{"compound": "zinc-blende ZnO", "system": "+2.4% uniaxial strain along [001]", "observed": "unstrained ZnO (zinc blende, F-43m): band gap 3.27 eV", "method": "DFT-r2SCAN", "calculated band-gap energy [eV]": 1.09}
{"compound": "monoclinic AgCdScSe3", "space_group": "Cm", "method": "DFT-r2SCAN", "ΔEf [eV atom⁻¹]": -1.00}